Calculated properties

clean W(110), surface W atom (bonded to 10 W, and to O of the adsorbate; 0.1 Å above the adsorbate-free surface's top heavy atom; one of 2 alike) beside intact adsorbed CO2, coverage 0.88 per nm²
functional: r2SCAN ΔSCF on r2SCAN+rVV10 geometries
remark: its lab check passed, but had no case like this; at best metastable, as a reacted form is lower
W 4f7/2 BE (vs. E_F, one-point calibration to experiment): 31.38 eV
E_B(W 4f7/2) − E_B(substrate W 4f7/2): -0.01 eV
W 4f7/2 core-level shift excluding final-state screening, relative to the same line of the substrate: 0.16 eV
final-state relaxation term in BE(W 4f7/2) − BE(substrate W 4f7/2): -0.17 eV